Computed values

r2SCAN gives HfPd5Ge in P4/mmm, #123 an electrons per atom (filled shells, Hf 5d) of 2.7, a band centre from the Fermi level (filled shells, Hf 5d) of -3.84 eV, an electrons per atom (filled shells, Pd 4d) of 9.3, a band centre from the Fermi level (filled shells, Pd 4d) of -3.90 eV, an electrons per atom (filled shells, Ge 4s) of 1.4 and a band centre from the Fermi level (filled shells, Ge 4s) of -9.97 eV.

r2SCAN predicts that Ca2As2O7 in P-1, #2 has an elastic constant (C45) of -2.0 GPa, an elastic constant (C46) of -6.0 GPa and an elastic constant (C56) of -0.5 GPa.